Task: estimate the r2SCAN+rVV10 result for a (150)-oriented surface of Zr2CuSi4 (zirconium copper silicide) (space group Cmcm, no. 63).
Answer: surface energy σ 2.02 J/m^2

Q: What does r²SCAN give for a (011)-oriented surface of Cu2ZnSiSeS3 (space group P1, no. 1)?
A: The surface energy σ is 0.47 J/m^2.

Q: What does r2SCAN+rVV10 give for a (210)-oriented surface of ZnBeO2 (zinc beryllium oxide) (space group Pna2_1, no. 33)?
A: The surface energy σ is 1.50 J/m^2.

Task: estimate the r²SCAN result for a (10-12)-oriented surface of Mg-Ir-Sn compound Mg2IrSn (space group P6_3/mmc, no. 194).
Answer: surface energy σ 1.18 J/m^2

Task: estimate the r2SCAN+rVV10 result for a (001)-oriented surface of Bi3InTe4 (bismuth indium telluride) (space group Pm, no. 6).
Answer: surface energy σ 0.15 J/m^2

Q: What does r2SCAN+rVV10 give for a (010)-oriented surface of YSe2 (yttrium selenide) (space group Immm, no. 71)?
A: The surface energy σ is 0.50 J/m^2.

Task: estimate the r²SCAN result for a (100)-oriented surface of Sc-Fe-Tl compound Sc6Fe2Tl (space group Immm, no. 71).
Answer: surface energy σ 1.24 J/m^2

Task: estimate the r²SCAN result for the (100) surface of SmRh3C (space group Pm-3m).
Answer: surface energy σ 1.79 J/m^2